{"compound": "α-sodium iridate", "method": "the RPA on the volume (on r2SCAN's orbitals)", "V_RPA [Å³/atom]": 11.26}
{"compound": "Ni3Fe2(SeO3)6·2H2O", "space_group": "P-1", "method": "r2SCAN+U+rVV10", "bulk modulus [GPa]": 53}
{"compound": "NaSr2AlP3", "space_group": "C2/m", "method": "HSE06 hybrid DFT", "calculated bandgap [eV]": 0.98}
{"compound": "CuBSeS", "space_group": "Cc", "method": "the RPA on formation and cohesion (on r2SCAN's orbitals)", "random-phase-approximation (RPA) formation energy [eV per atom]": -0.38, "atomisation energy per atom within the random phase approximation (RPA) [eV per atom]": 3.86}
{"compound": "Sc3CrC4", "space_group": "Immm", "system": "no spin", "method": "r2SCAN meta-GGA", "volume per atom [Å³/atom]": 11.3}
{"compound": "Th2TiAl3", "space_group": "R-3m", "method": "r2SCAN meta-GGA", "calculated bandgap [eV]": 0.00}
{"compound": "Ca3La(CN2)2F5", "space_group": "Cm", "method": "HSE06 hybrid DFT", "magnetization M [μB/atom]": 0.00}
{"compound": "CuTaF6", "space_group": "R-3", "method": "HSE06 hybrid DFT", "calculated bandgap [eV]": 2.72}
{"compound": "NaC3H10P2O7N·H2O", "space_group": "P-1", "method": "HSE06 hybrid DFT", "calculated bandgap [eV]": 6.67}
{"compound": "antiperovskite Sr3SbN", "space_group": "Pm-3m", "method": "AFQMC on cohesion (with the RPA's size correction)", "cohesive energy from auxiliary-field quantum Monte Carlo [eV per atom]": 3.592, "fraction of the cohesive energy due to electron correlation [%]": 47}
{"compound": "CoPt3", "space_group": "Pm-3m", "system": "j: 0.44, double counting: fixed, bands: pbesol, kelvin: 600", "method": "PBEsol+DMFT at 600 K with J = 0.44 eV and a fixed double counting, paramagnetic", "DMFT gap in the paramagnetic phase [eV]": 0.0, "DMFT mass renormalization": 1.77, "Sommerfeld constant per formula unit calculated within DMFT [mJ/(mol K²)]": 45.2, "largest screened local moment along one axis from paramagnetic DMFT [μB]": 1.04, "largest DMFT instantaneous on-site magnetic moment (z component) [μB]": 1.65}
{"compound": "ordered Ge0.125Si0.875", "space_group": "P-43m", "method": "r2SCAN meta-GGA", "average sound velocity v_m [km s⁻¹]": 5.46, "highest acoustic velocity v_max over all propagation directions [km s⁻¹]": 8.57, "speed of the slowest acoustic mode in its slowest direction [km s⁻¹]": 4.35, "longitudinal acoustic impedance of the polycrystalline aggregate [MRayl]": 22.4, "Cahill's glass limit of the phonon thermal conductivity at 300 K [W/(m·K)]": 1.09}
{"compound": "Rb4HgS3", "space_group": "Cc", "method": "G₀W₀@HSE06", "minimum direct G0W0 band gap (HSE06 starting point) [eV]": 3.79, "minimum direct gap minus fundamental gap (G0W0 on HSE06) [eV]": 0.00}
{"compound": "barium manganate(V)", "space_group": "R-3m", "method": "r2SCAN+U", "site magnetic moment (max.) [μB]": 1.53, "net magnetization [T]": 0.00, "energy gain of the FM state over the most stable alternative spin configuration [meV per magnetic atom]": -2}
{"compound": "CaTi2SnO6", "space_group": "P21/m", "system": "ISPIN = 1", "method": "r2SCAN meta-GGA", "ρ [g/cm^3]": 5.01, "cohesion energy [eV per atom]": 6.07}
{"compound": "LaNi2H6", "space_group": "P6/mmm", "method": "r2SCAN meta-GGA", "bulk modulus [GPa]": 101}